- ScGe2 (Cmcm), compare: mixture: LDA against the same mixture relaxed again energy in LDA above the mixture of its competing phases -51 meV per atom
- MgCuAg2 (I4/mmm): DFT-r2SCAN energy of formation -0.1 eV per atom
- alpha-Si3N4, C_N defect: the study of a defect in DD-RSH-CAM (with r2SCAN's lattice and size correction) defect's donor level by DD-RSH-CAM, below the conduction-band bottom 5.23 eV, defect's acceptor level by DD-RSH-CAM, above the valence-band top 3.36 eV, defect's deepest level by DD-RSH-CAM, from the nearer band edge 3.36 eV
- Ba8In8O19 (Cm): DFT-HSE06 least vertical distance from the electrons' band to the next, near its edge, in HSE06, up to 5 eV 0.88 eV
- (11-24)-oriented MnFeAl surface (P6_3/mmc): DFT-r2SCAN (remark: perhaps lowered by a distortion) surface energy 1.9 J/m²
- Ag2HgSnTe4 (I-42m): HSE06, intrinsic part, bands filled at 300 K spin Hall conductivity in HSE06 -3 ħ/e S/cm, spin Hall conductivity in HSE06 with the spin along its own flow 2 ħ/e S/cm
- Mn2As3O6Cl (P2/c): r2SCAN+U+rVV10 energy of formation -1.6 eV per atom
- BiGa7P8Se32 (I222): optB86b-vdW volume 28 Å³ per atom
- Pd7SnP2 (I4/mmm): the RPA on formation and cohesion (on r2SCAN's orbitals) (remark: from white Sn) formation energy by the RPA -0.51 eV per atom
- Pr2ZnBi4 (P-4m2): DFT-r2SCAN volume 30 Å³ per atom
- uzonite (As4S5), (1 0 1) surface: r2SCAN+rVV10 surface energy 0.2 J/m²
- Ca23CrHf4O32 (P2/m): r2SCAN0 (remark: the magnetic order is undecided) largest atomic moment 3.34 μB, magnetisation 0.05 T
- SnV4O12 (C2/c): DFT-r2SCAN density 4.16 g/cm³, energy above competing phases 40 meV/atom, cohesive energy 5.63 eV/atom
- Ni7PtSi8 (P-1): DFT-PBEsol density 7.05 g/cm³, energy above competing phases 6 meV/atom, states at Fermi level 0.27 per eV per atom
- cubic perovskite SrSiO3: DFT-r2SCAN energy of formation -3.0 eV per atom [experimental value: SrSiO3 (C2/c): formation enthalpy -1633.9 kJ/mol (298 K)]
- Mg16NS15 (Fmm2): r2SCANh (remark: the magnetic order is undecided) net moment 0.0 μB per atom
- Al16Ti7RuO40 (Fmm2): DFT-r2SCAN energy of formation -3.2 eV per atom
- (0 1 1)-oriented HfZnAl surface (Imma): DFT-r2SCAN adsorption energy of whole CO2 in r2SCAN -2.52 eV
- NiCd15Sn16As24P8 (P1): r2SCAN+rVV10 volume 27 Å³ per atom
- HfPdGe (P2_1/m): DFT-r2SCAN density 11.80 g/cm³, energy above competing phases -123 meV/atom, cohesive energy 5.64 eV/atom, states at Fermi level 0.21 per eV per atom
- K2Ag2GeSe4 (Fddd), neutral V_Ag defect, silver-rich environment: DFT-r2SCAN defect formation energy 1.0 eV
- (1 0 3)-oriented Ca2ScO3 surface (Immm): r2SCAN+rVV10 work function 3.2 eV
- (1 0 3)-oriented TaV3C surface (Pnma): DFT-r2SCAN work function 4.2 eV
- Pd5Te (C2/m): DFT-r2SCAN bulk modulus 146 GPa